DFT results

1. La$_2$Rh$_2$Au (space group P4/mbm), (100) facet, thickness t = 11.1 Å: GGA-PBEsol E$_{vac}$ − E$_F$ 3.03 eV